Relaxed structures from a DFT study of the reaction O-H* + Mn(iPr-amd)2 → O-Mn(iPr-amd)* + HiPr-amd (first ligand exchange; iPr-amd = N,N'-diisopropylacetamidinato) on α-cristobalite SiO2(101) with 4.9 single silanols per nm²

They can include metastable forms and reference structures, such as a clean host or a free molecule. Learned potentials proposed many of the starting structures, and made any amorphous part.

A slab (C8H32MnN2O64Si32, net moment 5 μB), relaxed in r2SCAN+rVV10 with the first 40 atoms held:
139
Lattice="12.8567 0 0 -2.0524 12.6918 0 0 0 30" pbc="T T F"
H 7.08 2.814 6
H 3.353 5.987 6
H -0.375 9.16 6
H 8.755 12.333 6
H 1.73 0.184 6.474
H 10.859 3.357 6.474
H 7.132 6.53 6.474
H 3.405 9.703 6.474
O 5.86 1.102 7.332
O 2.133 4.275 7.332
O 11.262 7.448 7.332
O 7.535 10.621 7.332
Si 6.589 2.542 7.355
Si 2.862 5.715 7.355
Si -0.866 8.888 7.355
Si 8.264 12.061 7.355
Si 2.254 0.295 7.843
O 9.267 0.518 7.774
Si 11.383 3.467 7.843
O 5.539 3.691 7.774
Si 7.656 6.64 7.843
O 1.812 6.864 7.774
Si 3.929 9.813 7.843
O 10.941 10.037 7.774
O 0 2.816 7.898
O 9.129 5.989 7.898
O 5.402 9.162 7.898
O 1.675 12.335 7.898
Si 5.232 0.017 8.345
O 2.383 1.84 8.29
Si 1.505 3.19 8.345
O 11.512 5.013 8.29
Si 10.634 6.363 8.345
O 7.785 8.186 8.29
Si 6.907 9.536 8.345
O 4.058 11.358 8.29
O 7.806 2.577 8.414
O 4.078 5.75 8.414
O 0.351 8.923 8.414
O 9.481 12.096 8.414
Si 1.643 8.066 8.844
Si 9.104 1.719 8.858
O 10.408 2.673 8.863
Si 5.378 4.896 8.859
O 6.683 5.846 8.863
O 2.955 9.01 8.868
Si 10.783 11.239 8.852
O -0.775 12.197 8.862
O 5.244 0.627 9.839
O 1.528 3.837 9.82
O 10.653 6.998 9.823
O 6.986 10.131 9.843
O 1.354 7.498 10.328
O 8.907 1.161 10.361
O 5.177 4.385 10.382
O 10.62 10.663 10.352
O 0.062 2.143 11.191
Si 0.84 3.564 11.247
O 9.191 5.317 11.229
O 5.433 8.495 11.19
Si 4.592 0.364 11.29
Si 9.965 6.741 11.253
Si 6.245 9.903 11.253
O 1.727 11.647 11.262
O 5.269 11.151 11.509
O 3.588 1.589 11.627
O -0.193 4.758 11.587
O 8.936 7.948 11.567
Si 1.86 7.656 11.849
Si 9.346 1.346 11.912
Si 5.619 4.575 11.931
Si 11.051 10.874 11.899
O 3.334 7.013 11.961
O 10.84 0.774 12.146
O 7.093 3.982 12.174
O -0.341 10.264 12.207
O 9.435 2.911 12.318
Si 4.833 7.486 12.311
O 2.026 9.207 12.287
O -1.704 12.44 12.281
O 5.734 0.341 12.428
Si 12.39 1.138 12.356
O 1.992 3.569 12.38
Si 8.65 4.315 12.394
O 5.707 6.136 12.383
O 11.121 6.758 12.384
Si 1.22 10.613 12.411
O 7.34 9.837 12.47
Si 3.323 2.725 12.75
Si -0.43 5.873 12.74
O 8.32 0.519 12.84
O 4.57 3.75 12.845
O 0.848 6.864 12.829
Si 8.742 9.031 12.76
O 9.952 10.098 12.795
Si 5.016 12.159 12.783
O -0.213 1.872 13.795
O 8.876 5.051 13.834
O 4.876 8.283 13.752
H 4.177 8.95 13.823
O 1.502 11.267 13.876
H 0.7 1.839 14.118
O -0.78 5.135 14.148
H 2.434 11.294 14.145
O 4.802 11.289 14.093
O 2.954 2.024 14.174
H 9.781 5.042 14.175
H 8.523 7.31 14.17
O 8.603 8.273 14.18
H -0.473 4.226 14.256
H 3.377 1.185 14.384
H 8.935 12.224 14.495
Mn 6.251 10.167 14.848
H 10.631 10.53 15.337
H -1.725 12.224 15.312
C 9.003 11.951 15.553
N 8.004 10.902 15.704
C 10.453 11.509 15.784
H 9.691 0.848 16.091
H 11.396 1.325 16.106
H 6.643 6.691 16.23
C 10.7 0.519 16.345
H 5 7.329 16.301
N 6.751 9.331 16.656
C 7.813 10.131 16.773
H 10.72 11.461 16.839
C 5.878 7.083 16.902
H 10.737 0.344 17.422
H 5.603 6.3 17.611
C 6.382 8.324 17.631
H 9.509 9.399 17.848
H 4.43 9.154 18.022
C 8.695 10.115 17.991
H 7.262 8.029 18.217
H 9.14 11.089 18.168
C 5.317 8.859 18.588
H 8.138 9.821 18.877
H 5.677 9.738 19.126
H 5.023 8.101 19.318

A slab (C8H32MnN2O64Si32, net moment 5 μB), relaxed in r2SCAN+rVV10 with the first 40 atoms held:
139
Lattice="12.8567 0 0 -2.0524 12.6918 0 0 0 30" pbc="T T F"
H 7.08 2.814 6
H 3.353 5.987 6
H -0.375 9.16 6
H 8.755 12.333 6
H 1.73 0.184 6.474
H 10.859 3.357 6.474
H 7.132 6.53 6.474
H 3.405 9.703 6.474
O 5.86 1.102 7.332
O 2.133 4.275 7.332
O 11.262 7.448 7.332
O 7.535 10.621 7.332
Si 6.589 2.542 7.355
Si 2.862 5.715 7.355
Si -0.866 8.888 7.355
Si 8.264 12.061 7.355
Si 2.254 0.294 7.843
O 9.266 0.518 7.774
Si 11.383 3.467 7.843
O 5.539 3.691 7.774
Si 7.656 6.64 7.843
O 1.812 6.864 7.774
Si 3.929 9.813 7.843
O 10.942 10.037 7.774
O 0 2.816 7.898
O 9.129 5.989 7.898
O 5.402 9.162 7.898
O 1.675 12.335 7.898
Si 5.232 0.017 8.345
O 2.383 1.84 8.29
Si 1.505 3.19 8.345
O 11.512 5.013 8.29
Si 10.634 6.363 8.345
O 7.785 8.186 8.29
Si 6.907 9.536 8.345
O 4.058 11.358 8.29
O 7.806 2.577 8.414
O 4.078 5.75 8.414
O 0.351 8.923 8.414
O 9.48 12.096 8.414
Si 1.648 8.064 8.847
Si 10.777 11.241 8.844
Si 9.105 1.716 8.86
O 10.407 2.674 8.863
Si 5.378 4.895 8.855
O 6.682 5.846 8.864
O 2.951 9.019 8.866
O -0.772 12.19 8.866
O 5.26 0.66 9.827
O 1.536 3.824 9.826
O 10.634 6.989 9.834
O 6.964 10.165 9.823
O 1.423 7.488 10.339
O 10.562 10.668 10.337
O 8.93 1.132 10.357
O 5.176 4.355 10.364
O 0.077 2.137 11.218
O 5.492 8.504 11.234
O 1.794 11.661 11.218
Si 4.632 0.398 11.286
Si 0.865 3.553 11.262
O 9.238 5.318 11.307
Si 10.001 6.746 11.299
Si 6.291 9.917 11.262
O -0.149 4.759 11.611
O 5.274 11.126 11.562
O 3.604 1.585 11.662
O 8.989 7.949 11.662
Si 9.39 1.313 11.904
Si 5.66 4.548 11.899
Si 1.944 7.658 11.86
Si 11.062 10.864 11.857
O 3.419 7.045 12.029
O -0.32 10.22 12.044
O 10.88 0.726 12.145
O 7.124 3.91 12.108
O 9.486 2.879 12.29
O 5.777 6.101 12.336
O 2.065 9.228 12.258
Si 1.222 10.595 12.279
O -1.636 12.421 12.263
O 5.78 0.368 12.416
Si 12.425 1.106 12.367
O 2.011 3.54 12.399
Si 8.667 4.265 12.408
O 11.194 6.771 12.393
Si 4.941 7.481 12.368
O 7.44 9.913 12.398
O 8.366 0.501 12.849
Si 3.357 2.73 12.789
O 4.608 3.754 12.837
Si -0.361 5.887 12.755
O 0.919 6.878 12.836
Si 8.777 9.092 12.798
O 10.046 10.098 12.84
Si 5.051 12.163 12.799
O -0.18 1.792 13.83
O 5.126 8.15 13.836
O 1.437 11.285 13.769
O 8.797 4.896 13.898
H 5.018 9.108 13.941
H 0.745 1.821 14.116
O 4.756 11.363 14.146
O 3.021 2.082 14.233
H 9.682 5.124 14.207
O -0.675 5.174 14.184
H -0.421 4.249 14.274
O 8.652 8.471 14.285
H 0.658 11.432 14.32
H 6.094 2.51 14.36
H 7.86 7.958 14.473
H 3.72 1.656 14.792
Mn 3.147 11.75 15.14
H 7.316 1.62 15.271
C 6.581 2.427 15.33
H -0.643 10.565 15.405
H 7.114 3.36 15.52
N 4.817 0.94 16.048
H -0.968 12.192 16.058
C -0.742 11.156 16.324
C 5.576 2.135 16.434
H 1.201 9.171 16.37
H 4.898 2.998 16.523
N 1.632 11.795 16.605
C 3.882 0.391 16.846
H -1.609 10.746 16.845
C 0.523 11.049 17.184
C 0.939 9.594 17.343
H 2.033 1.081 17.661
H 6.982 1.08 17.681
C 6.305 1.935 17.761
H 3.371 2.221 17.849
H 0.125 8.999 17.76
C 3.102 1.169 17.866
H 6.901 2.817 18.005
H 1.807 9.507 17.997
H 0.289 11.453 18.178
H 5.62 1.75 18.589
H 3.27 0.776 18.871

A slab (C8H32MnN2O64Si32, net moment 5 μB), relaxed in r2SCAN+rVV10 with the first 40 atoms held:
139
Lattice="12.8567 0 0 -2.0524 12.6918 0 0 0 30" pbc="T T F"
H 7.08 2.814 6
H 3.353 5.987 6
H -0.375 9.16 6
H 8.755 12.333 6
H 1.73 0.184 6.474
H 10.859 3.357 6.474
H 7.132 6.53 6.474
H 3.405 9.703 6.474
O 5.86 1.102 7.332
O 2.133 4.275 7.332
O 11.262 7.448 7.332
O 7.535 10.621 7.332
Si 6.589 2.542 7.355
Si 2.862 5.715 7.355
Si -0.866 8.888 7.355
Si 8.264 12.061 7.355
Si 2.254 0.294 7.843
O 9.266 0.518 7.774
Si 11.383 3.467 7.843
O 5.539 3.691 7.774
Si 7.656 6.64 7.843
O 1.812 6.864 7.774
Si 3.929 9.813 7.843
O 10.942 10.037 7.774
O 0 2.816 7.898
O 9.129 5.989 7.898
O 5.402 9.162 7.898
O 1.675 12.335 7.898
Si 5.232 0.017 8.345
O 2.383 1.84 8.29
Si 1.505 3.19 8.345
O 11.512 5.013 8.29
Si 10.634 6.363 8.345
O 7.785 8.186 8.29
Si 6.907 9.536 8.345
O 4.058 11.358 8.29
O 7.806 2.577 8.414
O 4.078 5.75 8.414
O 0.351 8.923 8.414
O 9.48 12.096 8.414
Si 5.381 4.896 8.849
Si 9.106 1.719 8.852
O 10.407 2.676 8.866
O 6.681 5.851 8.862
Si 1.649 8.064 8.854
O 2.953 9.018 8.862
Si 10.778 11.236 8.854
O -0.777 12.193 8.863
O 5.23 0.65 9.836
O 1.525 3.814 9.832
O 10.654 7.005 9.823
O 6.937 10.188 9.819
O 1.459 7.464 10.341
O 10.556 10.656 10.343
O 8.919 1.145 10.353
O 5.213 4.34 10.355
O 0.052 2.154 11.248
O 9.205 5.334 11.237
O 5.458 8.519 11.202
Si 6.258 9.924 11.248
Si 4.54 0.412 11.279
Si 0.847 3.567 11.271
Si 9.984 6.757 11.262
O 1.702 11.699 11.256
O -0.17 4.783 11.593
O 8.955 7.954 11.599
O 5.231 11.127 11.588
O 3.576 1.652 11.653
Si 9.395 1.351 11.888
Si 5.669 4.573 11.89
Si 1.924 7.708 11.876
Si 11.067 10.84 11.872
O 3.4 7.092 12.13
O -0.334 10.201 12.066
O 10.857 0.736 12.153
O 7.132 3.952 12.178
O 2.046 9.268 12.22
O 9.494 2.913 12.276
O 5.796 6.138 12.273
O -1.677 12.408 12.251
O 5.729 0.418 12.405
Si 12.414 1.096 12.381
O 1.985 3.577 12.418
Si 8.689 4.307 12.384
O 11.14 6.773 12.393
Si 4.935 7.501 12.358
O 7.404 9.941 12.388
Si 1.195 10.645 12.417
Si -0.389 5.912 12.736
Si 8.731 9.082 12.743
Si 5.014 12.26 12.709
O 8.328 0.562 12.826
Si 3.346 2.785 12.798
O 4.596 3.816 12.821
O 0.881 6.905 12.826
O 10.001 10.074 12.829
O 8.948 4.989 13.846
O 5.158 8.239 13.803
O 1.408 11.26 13.85
O -0.211 1.764 13.851
H 9.871 4.981 14.142
H 6.063 8.191 14.145
H 0.677 1.67 14.219
O -0.747 5.189 14.155
O 8.369 8.363 14.161
H 4.871 10.569 14.188
O 4.697 11.522 14.158
O 3.104 2.156 14.263
H 6.375 2.441 14.282
H -0.335 4.335 14.328
H 8.754 7.495 14.325
H 3.901 1.958 14.842
Mn 2.639 12.22 14.947
H 6.659 4.574 15.248
C 6.34 2.448 15.376
H 8.483 2.718 15.439
H 7.973 1.027 15.542
H 4.968 4.132 15.507
N 5.313 1.444 15.696
C 5.996 3.885 15.777
C 7.733 2.043 15.858
H 6.126 4.063 16.845
H 7.82 2.089 16.946
C 4.987 1.059 16.951
H 0.738 10.454 16.984
N 2.371 12.558 16.988
H -0.218 11.924 17.169
C 0.465 11.247 17.684
C 5.185 1.913 18.17
H 6.169 2.374 18.165
H 4.451 2.723 18.176
H 2.989 10.253 18.211
C 1.713 11.988 18.151
H -0.059 10.798 18.529
H 3.451 0.092 18.839
C 2.666 11.049 18.886
H 5.076 1.338 19.087
H 3.557 11.579 19.229
H 2.179 10.591 19.749
